DFT results

4H-SiC(112̄0)/SiO₂ interface structure, O vacancy (charge +1; spin moment 1 μB; 0.6 Å into the amorphous SiO2 from the interface; nearest its centre are Si at 1.5 Å, Si at 1.6 Å and O at 2.2 Å) in a stack by PBEsol on HSE06 geometries (remark: atoms' shifts narrowly missed their lab check; one small model of the interface) -> initial-state Si 2p binding-energy shift caused by the defect (one atom 1.5 Å from the defect's centre) 0.97 eV, initial-state Si 2p binding-energy shift caused by the defect (one atom 1.6 Å from the defect's centre) 0.71 eV, initial-state O 1s binding-energy shift caused by the defect (one atom 2.2 Å from the defect's centre) 1.33 eV, initial-state O 1s binding-energy shift caused by the defect (one atom 2.3 Å from the defect's centre) 0.85 eV, initial-state C 1s binding-energy shift caused by the defect (one atom 2.6 Å from the defect's centre) 0.90 eV, initial-state O 1s binding-energy shift caused by the defect (one atom 2.8 Å from the defect's centre) 0.70 eV